DFT results

Crystal, Case, Method, Remark, Shortest bond length O-La [Å], Longest bond length O-La [Å], Bond length O-Ta (to the adsorbate) [Å]
"hydroxylated hexagonal La2O3(0001), with 10.0 OH per nm²", "surface O atom (bonded to 2 La, and to Ta of the adsorbate; 0.1 Å below the adsorbate-free surface's top heavy atom) beside the adsorbed product of the step O-H* + Ta(NtBu)(NEt2)3 → O-Ta(NtBu)(NEt2)2* + HNEt2, coverage 0.83 per nm²", r2SCAN+rVV10, "one of several forms of this termination; the surface is metastable, as it has a lower form; the product may have lower forms", 2.47, 2.54, 1.92